First-principles data

With DFT-r2SCAN, we obtain for interstitial N at the (211) twin boundary in θ-CuAl2 (one solute atom per 0.74 nm²) (remark: not checked against measurements) a segregation energy from an interstitial site in bulk CuAl2 (negative if bound) (most stable site) of -0.22 eV.
With ωB97M-V//PBE0-D3(BJ), we obtain for the gas-phase reaction Sn(SiMe3)Cl3 → SnCl3 + SiMe3 a bond dissociation enthalpy at 298 K of 306.4 kJ/mol, a Gibbs energy of reaction at 298 K and 1 bar of 255 kJ/mol, a Gibbs energy of reaction at 500 K and 1 bar of 218 kJ/mol and a Gibbs energy of reaction at 700 K and 1 bar of 181 kJ/mol.
Calculations on the reaction SnBrI(g) + e⁻ → SnI⁻(g) + Br(g) with PBE0-D3(BJ)//ωB97X-D3(BJ) (remark: not checked against measurements) yield a thermochemical threshold energy at 0 K of 1.78 eV.
Calculations on the appearance of F⁺ from gaseous CH₂FCl under electron impact (co-products: CH₂Cl + 2 e⁻) with PBE0-D3(BJ)//ωB97X-D3(BJ) yield a thermochemical threshold energy at 0 K of 21.99 eV.
With harmonic transition-state theory on rev-vdW-DF2, we obtain for splitting of chemisorbed HCHO into adsorbed HCO and a hydrogen adatom on Al-terminated RuAl(100) (remark: this method missed its lab check on barriers) a log10 of the forward rate constant in s⁻¹ (200 °C) of 5.2, a log10 of the forward rate constant in s⁻¹ (300 °C) of 6.5, a log10 of the forward rate constant in s⁻¹ (400 °C) of 7.5, a log10 of the backward rate constant in s⁻¹ (300 °C, per site at unit coverages) of 10.9 and a log10 of the reaction probability per collision from the gas (300 °C) of 0.0.
With rev-vdW-DF2, we obtain for SiHI₃* → SiHI₂* + I* on the Si-terminated C54-TiSi₂(111) surface (remark: not checked against measurements) a reaction energy (each species adsorbed separately) of -1.13 eV.
With r2SCAN+rVV10, we obtain for the reaction O-HfCl3* + MeOH → O-HfCl2(OMe)* + HCl (co-reactant's ligand exchange; following O-H* + HfCl4 → O-HfCl3* + HCl; the grafted Hf is bonded to one O and one OH of the surface) on α-cristobalite SiO₂(101) terminated by 4.9 non-geminal single silanol groups per nm² (lateral cell area of 1.63 nm²) a Bader charge of the reacting Hf atom at the transition state of 2.61 e, a Bader charge of the reacting Cl atom at the transition state of -0.66 e, a Bader charge of the reacting O atom at the transition state of -1.21 e and a Bader charge of the reacting H atom at the transition state of 0.56 e.
Calculations on the Σ33 (554)[1-10] symmetric tilt grain boundary in bcc Mo with DFT-r2SCAN yield a shortest Mo-Mo distance of 2.39 Å.
With DFT-HSE06, we obtain for the Oᵢ–Ga_{Zn} center in InGaZnO₄ (IGZO) in #10 (Ga and Zn ordered in rows, charge 0, spin 1/2, about C1 symmetry, nucleus: O with 2 Ga at 1.81 to 1.88 Å, part of the defect and with the most spin) (remark: this charge is never the stable one; the sign means little, as η is near 1) a quadrupole coupling eQVzz/h of ¹⁷O of -9.09 MHz and a field-gradient asymmetry η of 0.93.
With DFT-r2SCAN, we obtain for substitutional In solute on the Zn site at the (0001) deformation fault (I2) in ZnO (zinc oxide) in #186 (in the q = +1 charge state) a Bader charge of In (on the site nearest the fault plane) of 1.82 e, a distance from In to its nearest atom (on the site nearest the fault plane) of 2.059 Å, a Bader charge of In (far from the fault) of 1.84 e and a distance from In to its nearest atom (far from the fault) of 2.056 Å.
With DFT-r2SCAN, we obtain for ZrO₂, antipolar o-phase (Pbca), Ge on 3.12% of cation sites, 3.12% of O sites vacant and uncompensated (fully relaxed Zr₃₁GeO₆₂ supercell, one special quasi-random structure) (remark: not checked against measurements) a shortest edge of the pseudocubic cell of 5.037 Å, a middle edge of the pseudocubic cell of 5.108 Å and a longest edge of the pseudocubic cell of 5.274 Å.
With r2SCAN + T-matrix and Boltzmann transport, we obtain for As on O's site in beta-Ga2O3 in C2/m (threefold (two tetrahedral Ga neighbors) O site, charge +1, no free-carrier scattering, 1e20 defects/cm³, averaged over directions) (remark: this method missed its lab check on dopants that give free carriers; the defect's scattering is probably a little low) a lattice thermal conductivity at 300 K (free paths limited by boundaries to 20 nm) of 4.97 W/(m K), a lattice thermal conductivity at 300 K (free paths limited by boundaries to 100 nm) of 7.54 W/(m K) and a lattice thermal conductivity at 300 K (free paths limited by boundaries to 1000 nm) of 11.2 W/(m K).
Calculations on AlN(0001), with NH2 on three in four of the top Al atoms and NH3 on the rest, after replacing 9.0 NH2 per nm² by Br (1.00 nm² cell) with RPBE//r2SCAN+rVV10 (remark: a rebuilt layer, which a real surface needn't reach; the polar slab has an unscreened field) yield a shift of the vacuum level from the unmodified surface (against the potential deep in the slab) of 2.45 eV.
With r2SCAN-D4//ωB97X-D3(BJ), we obtain for the precursor complex in the gas-phase ligand metathesis of MoO₂F₂ with AlI₃ giving MoO₂FI and AlFI₂ (singlet state) (remark: not checked against measurements) an enthalpy at 298 K relative to the separated reactants of -98.1 kJ/mol.
Calculations on Ga-doped polar orthorhombic ZrO₂ (Pca2₁) with Ga on 6.25% of cation sites and charge-compensating vacancies on 1.56% of O sites (fully relaxed, one Zr₃₀Ga₂O₆₃ SQS, uniform shift-across (SA) switching path through Pbcm, O passing through the cation planes) with HSE06 on r2SCAN+rVV10 geometries yield a calculated band gap (at the transition state) of 4.94 eV.
Calculations on the reaction Rh(acac)(cod)(g) + 11 (CH3)2NNH2(g) → Rh(s) + 11 CH3NCH2(g) + 11 HCN(g) + 2 CO(g) + 41/2 H2(g) (acac: acetylacetonate, cod: 1,5-cyclooctadiene) with rev-vdW-DF2 (remark: this method missed its lab check, putting depositions too far uphill) yield an electronic reaction energy of 24.14 eV, a reaction free energy with each gas at 1 bar (200 °C) of -4.55 eV, a reaction free energy with each gas at 1 bar (300 °C) of -9.28 eV and a reaction free energy with each gas at 1 bar (400 °C) of -14.07 eV.
With DD-r2SCAN, we obtain for Ir on Si's site in beta-Si3N4 in P63/m (in its lowest form at each charge) (remark: the spin is unsure; the supercell may bias an open shell's anisotropy; not checked against measurements) a slope of the formation energy with tensile biaxial strain in the (001) plane (charge -1, Fermi level at the valence band top) of -173 meV/%, a slope of the formation energy with tensile strain under uniaxial stress along [100] (charge -1, Fermi level at the valence band top, minimum over orientations) of -201 meV/% and a slope of the formation energy with tensile strain under uniaxial stress along [100] (charge -1, Fermi level at the valence band top, maximum over orientations) of 37 meV/%.
Calculations on a Zn atom (bonded to 4 O; 3.68 Å from the defect) at an O vacancy holding one H (charge +1; as H on metal; the missing O was bonded to 1 In and 2 Zn; nearest metals Zn at 1.8 Å, In at 2.0 Å, Zn at 3.0 Å, Zn at 3.1 Å and Ga at 3.1 Å) in amorphous In-Ga-Zn oxide (In:Ga:Zn = 1:1:4) with LAK on r2SCAN geometries (remark: such values missed their lab check; a learned potential made the glass) yield a quadrupole coupling C_Q of ⁶⁷Zn of 25.9 MHz.
Calculations on hR6-calcium disilicide (r2SCAN-optimized geometry) with r2SCAN + Boltzmann transport with a constant mean free path (remark: not checked against measurements) yield a transverse orbital magnetoresistance Δρ/ρ (averaged over three axes, with field times mean free path at 100 T nm) of 0.52 %, a transverse orbital magnetoresistance Δρ/ρ (averaged over three axes, with field times mean free path at 1000 T nm) of 29 %, a longitudinal orbital magnetoresistance Δρ/ρ (averaged over three axes, with field times mean free path at 100 T nm) of 0.12 % and a longitudinal orbital magnetoresistance Δρ/ρ (averaged over three axes, with field times mean free path at 1000 T nm) of 3.4 %.
With B3LYP-D4/C-PCM, we obtain for Si(OH)₃-SiH₃ + H2O (F⁻-assisted aqueous Si–Si cleavage, Si cluster model) (3 additional explicit water molecules, 1 M etchant, associative mechanism) (remark: this method missed its lab check) a Gibbs energy rise at 25 °C (between the two points that set ωB97M-V's barrier) of 88.3 kJ/mol.
With RPBE, we obtain for the 77° (1 0 0)/(3 2̄ 6) asymmetric grain boundary in MnP-type NiSi (remark: not checked against measurements) a grain boundary energy of 1.06 J/m².
Calculations on a C atom (in C5H7O; bonded to 2 C, and to Ta of the surface) of reacted acetylacetone (enol) (split into C5H7O (on Ta) and OH (on Ta)) on clean, distorted cubic TaN(100) surface (areal coverage of 0.65 per square nanometer) with r2SCAN ΔSCF on r2SCAN+rVV10 geometries (remark: its lab check passed, but had no case like this; the thin slab distorts; the surface is metastable, as it has a lower form; the slab is probably too thin, so it may be 0.4 eV off; other products may be lower) yield a core-level C 1s binding energy (from the Fermi level, calibrated to one measured line) of 282.70 eV.
Calculations on a random distribution of H on the C sublattice of TiC (titanium carbide) in #225 (24% of C sites, equivalent to 12.0 per 100 total lattice sites, no thermal vibrations, isotropic average) with r2SCAN + Kubo-Greenwood on PBEsol geometries (remark: not checked against measurements) yield a residual resistivity of 206 μΩ cm and a residual resistivity per defect concentration of 17 μΩ cm per % of sites.
Calculations on a Fe_{In} center in c-indium oxide (charge +2, spin 3/2, on the In site with 6 O at a mean 2.18 Å, about S6 symmetry, nucleus: In with 6 O at 2.11 to 2.25 Å, 3.84 Å from the atom with the most spin, mean of 6 alike) with DD-PBE0 on HSE06 geometries yield a quadrupole coupling eQVzz/h of ¹¹⁵In of -153 MHz and a net spin on the atom (in its Voronoi cell) of 0.002 electrons.